- gas-phase ligand-exchange intermediate (reactants ScCl3 + AlH3, products ScHCl2 + AlH2Cl), singlet, with both the old and the new bonds: PBE0-D3(BJ)//ωB97X-D3(BJ) (remark: not checked against measurements) ΔH(298 K) relative to separated reactants -151.2 kJ/mol
- the product complex of the gas-phase protolysis MoOF4 + HI → MoOF3I + HF, singlet: r2SCAN-D4//ωB97X-D3(BJ) (remark: not checked against measurements) ΔH(298 K) relative to separated reactants -2.2 kJ/mol
- product complex of the gas-phase silylation InCp + SiH4 → In(SiH3) + CpH, singlet: ωB97M-V//ωB97X-D3(BJ) (remark: not checked against measurements) ΔH(298 K) relative to separated reactants 117.1 kJ/mol
- the product complex of the gas-phase abstraction TaCl5 + CH3 → TaCl4 + CH3Cl, doublet: PW6B95-D3(BJ)//ωB97X-D3(BJ) (remark: not checked against measurements; strong spin-orbit coupling is left out) ΔH(298 K) relative to separated reactants -33.4 kJ/mol
- product complex of the gas-phase protolysis RuCp2 + HCOOH → Ru(HCOO)Cp + CpH, singlet: r2SCAN-D4//ωB97X-D3(BJ) (remark: not checked against measurements) ΔH(298 K) relative to separated reactants 70.5 kJ/mol
- intermediate of the gas-phase ligand exchange Ir(Me-amd)(CO)2 + BH3 → IrH(CO)2 + BH2N(C(CH3)(NCH3))(CH3), singlet, with both the old and the new bonds; Me-amd: N,N'-dimethylacetamidinate: r2SCAN-D4//ωB97X-D3(BJ) (remark: not checked against measurements) ΔH(298 K) relative to separated reactants -237.7 kJ/mol
- the product complex of the gas-phase reaction Ti(N(CH3)2)4 + Si(NH2)4 → Ti(NHSi(NH2)3)(N(CH3)2)3 + HN(CH3)2, singlet; second reactant: a molecular model of an amino group; surface modeled: silicon nitride: r2SCAN-D4//ωB97X-D3(BJ) (remark: not checked against measurements) ΔH(298 K) relative to separated reactants -40.9 kJ/mol
- AlF2I···AlFI2 product complex formed by gas-phase ligand exchange between AlF3 and AlI3, singlet: PW6B95-D3(BJ)//ωB97X-D3(BJ) (remark: not checked against measurements) ΔH(298 K) relative to separated reactants -178.5 kJ/mol
- the product complex of the gas-phase protolysis Ru(C2H5)Cp(CO)2 + HCl → Ru(C2H5)Cl(CO)2 + CpH, singlet: PW6B95-D3(BJ)//ωB97X-D3(BJ) (remark: not checked against measurements) ΔH(298 K) relative to separated reactants 22.8 kJ/mol
- Ir(CH3)F5···Al(CH3)2F product complex formed by gas-phase ligand exchange between IrF6 and Al(CH3)3, quartet: PW6B95-D3(BJ)//ωB97X-D3(BJ) (remark: not checked against measurements; strong spin-orbit coupling is left out) ΔH(298 K) relative to separated reactants -497.4 kJ/mol
- gas-phase ligand-exchange intermediate (reactants NbI5 + AlCl3, products NbClI4 + AlCl2I), singlet, with both the old and the new bonds: PW6B95-D3(BJ)//ωB97X-D3(BJ) (remark: not checked against measurements) ΔH(298 K) relative to separated reactants -101.1 kJ/mol
- reactant complex of the gas-phase abstraction Ru(dmbd)(CO)3 + Cl → Ru(CH3C(CH2)C(CH2)CH2)(CO)3 + HCl, doublet; dmbd: 2,3-dimethylbutadiene: PW6B95-D3(BJ)//ωB97X-D3(BJ) (remark: not checked against measurements) ΔH(298 K) relative to separated reactants -137.1 kJ/mol
- gas-phase ligand-exchange intermediate (reactants CuCl + AlH3, products CuH + AlH2Cl), singlet, with both the old and the new bonds, off the path: PBE0-D3(BJ)//ωB97X-D3(BJ) (remark: not checked against measurements) ΔH(298 K) relative to separated reactants -186.2 kJ/mol
- the product complex of the gas-phase reaction Hf(MeCp)2(CH3)2 + HOSiH2OSiH2OH → Hf(OSiH2OSiH2OH)(MeCp)(CH3)2 + MeCpH, singlet; second reactant: a molecular model of a pair of neighbouring silanols; surface modeled: silica; MeCpH: 1-methylcyclopentadiene: PW6B95-D3(BJ)//ωB97X-D3(BJ) (remark: not checked against measurements) ΔH(298 K) relative to separated reactants -53.3 kJ/mol
- product complex of the gas-phase abstraction TiCpCl3 + CH3 → TiCpCl2 + CH3Cl, doublet: ωB97M-V//ωB97X-D3(BJ) (remark: not checked against measurements) ΔH(298 K) relative to separated reactants -68.4 kJ/mol
- reactant complex of the gas-phase insertion MoH2Cp2 + SiH2 → MoH(SiH3)Cp2, singlet: PBE0-D3(BJ)//ωB97X-D3(BJ) (remark: not checked against measurements) ΔH(298 K) relative to separated reactants -116.9 kJ/mol
- HfI4···C6H5OH reactant complex on the gas-phase pathway to Hf(OC6H5)I3 + HI, singlet; second reactant: a molecular model of a phenolic hydroxyl; surface modeled: an oxidised carbon mask, or a resist: PBE0-D3(BJ)//ωB97X-D3(BJ) (remark: not checked against measurements) ΔH(298 K) relative to separated reactants -50.1 kJ/mol
- the reactant complex of the gas-phase reaction Hf(CH3O)(MeCp)2(CH3) + Si(OH)(NH2)3 → Hf(OSi(NH2)3)(CH3O)(MeCp)2 + CH4, singlet; second reactant: a molecular model of a silanol on nitride; surface modeled: silicon nitride: PBE0-D3(BJ)//ωB97X-D3(BJ) (remark: not checked against measurements) ΔH(298 K) relative to separated reactants -40.4 kJ/mol
- reactant-side complex (gas-phase protolysis, TiI4 + CH3OH → Ti(CH3O)I3 + HI), singlet: PBE0-D3(BJ)//ωB97X-D3(BJ) (remark: not checked against measurements) ΔH(298 K) relative to separated reactants -40.9 kJ/mol
- the product complex of the gas-phase ligand exchange Ti(CH3)Cl3 + BH3 → TiHCl3 + BH2CH3, singlet: ωB97M-V//ωB97X-D3(BJ) (remark: not checked against measurements) ΔH(298 K) relative to separated reactants -152.8 kJ/mol
- MoCl4···N2H4 precursor complex on the gas-phase oxidative-addition pathway to Mo(NH2)2Cl4, triplet: PBE0-D3(BJ)//ωB97X-D3(BJ) (remark: not checked against measurements) ΔH(298 K) relative to separated reactants -116.5 kJ/mol
- reactant complex of the gas-phase ligand exchange SiH3N(CH3)2 + Al(CH3)3 → SiH2(CH3)(N(CH3)2) + AlH(CH3)2, singlet: PW6B95-D3(BJ)//ωB97X-D3(BJ) (remark: not checked against measurements) ΔH(298 K) relative to separated reactants -91.6 kJ/mol
- the product complex of the gas-phase protolysis Ni(CH2CHCH2)Cp + CH3OH → Ni(CH3O)Cp + CH3CHCH2, singlet: PBE0-D3(BJ)//ωB97X-D3(BJ) (remark: not checked against measurements) ΔH(298 K) relative to separated reactants -0.6 kJ/mol
- the reactant complex of the gas-phase oxidative addition Co(CO)3 + H2O → CoH(OH)(CO)3, doublet: PW6B95-D3(BJ)//ωB97X-D3(BJ) (remark: not checked against measurements) ΔH(298 K) relative to separated reactants -21.6 kJ/mol
- product complex of the gas-phase ligand exchange Rh(C2H4)2(acac) + AlH3 → RhH(C2H4)2 + AlH2(acac), singlet; acac: acetylacetonate: ωB97M-V//ωB97X-D3(BJ) (remark: not checked against measurements) ΔH(298 K) relative to separated reactants -253.3 kJ/mol
- reactant complex of the gas-phase reaction Hf(CH3)2Cp2 + Si(O)(OSiH3)2 → Hf(OSi(OSiH3)2(cyclo[CHCHCHCHCH]))(CH3)2Cp, singlet; second reactant: a molecular model of a silanone, which is an Si=O; surface modeled: silica: ωB97M-V//ωB97X-D3(BJ) (remark: not checked against measurements) ΔH(298 K) relative to separated reactants -45.6 kJ/mol
- the reactant complex of the gas-phase ligand exchange HfI4 + SiH3N(CH3)2 → Hf(N(CH3)2)I3 + SiH3I, singlet: r2SCAN-D4//ωB97X-D3(BJ) (remark: not checked against measurements) ΔH(298 K) relative to separated reactants -40.4 kJ/mol
- intermediate of the gas-phase silylation Ir(acac)(cod) + Si2H6 → Ir(SiH3)(cod) + SiH3OC(CH3)(CHC(CH3)(O)), singlet, whose only reacting bonds are the old Ir-O and the new Ir-Si; acac: acetylacetonate, cod: 1,5-cyclooctadiene: r2SCAN-D4//ωB97X-D3(BJ) (remark: not checked against measurements) ΔH(298 K) relative to separated reactants -73.5 kJ/mol
- reactant complex (RC) for the ligand-exchange reaction MoO2Br2 + Al(C2H5)3 → MoO2(C2H5)Br + Al(C2H5)2Br in the gas phase, singlet: PW6B95-D3(BJ)//ωB97X-D3(BJ) (remark: not checked against measurements) ΔH(298 K) relative to separated reactants -61.4 kJ/mol
- an intermediate of the gas-phase reaction HfCp2Cl2 + HOSiH2OSiH2OH → Hf(OSiH2OSiH2OH)CpCl2 + CpH, singlet, whose only reacting bonds are the old H-O and the new Hf-O and the new H-C; path: direct proton transfer from the second OH; second reactant: a molecular model of a pair of neighbouring silanols; surface modeled: silica: ωB97M-V//ωB97X-D3(BJ) (remark: not checked against measurements) ΔH(298 K) relative to separated reactants -71.7 kJ/mol
- reactant-side complex (gas-phase protolysis, AlCl3 + HI → AlCl2I + HCl), singlet: r2SCAN-D4//ωB97X-D3(BJ) (remark: not checked against measurements) ΔH(298 K) relative to separated reactants -33.7 kJ/mol
- reactant complex of the gas-phase reaction Hf(CH3O)3Cp + C6H5OH → Hf(OC6H5)(CH3O)3 + CpH, singlet; second reactant: a molecular model of a phenolic hydroxyl; surface modeled: an oxidised carbon mask, or a resist: ωB97M-V//ωB97X-D3(BJ) (remark: not checked against measurements) ΔH(298 K) relative to separated reactants -41.5 kJ/mol